{"compound": "4H-ZnS", "space_group": "P63mc", "method": "r2SCAN", "E − E(R3m, form 1) [meV/atom]": -0.15}